DFT results

compound & symmetry & functional & mean Y–neighbor distance (8 nearest neighbors) [angstrom] \\
\hline
Y5ScRh3Pd3 & Imm2 & r2SCAN & 2.980 \\